YNb$_{3}$S$_{6}$ (P6$_{3}$/mcm, #193) by HSE06 + SOC => undoped Seebeck coefficient with scattering by density of states (600 K) 306 μV/K, undoped Seebeck coefficient with scattering by density of states (900 K) 173 μV/K
Ba$_{2}$Ca$_{2}$BiSbO (I4mm, #107) by HSE06 + SOC => undoped Seebeck coefficient with scattering by density of states (300 K) -226 μV/K, undoped Seebeck coefficient with scattering by density of states (600 K) -136 μV/K, undoped Seebeck coefficient with scattering by density of states (900 K) -89 μV/K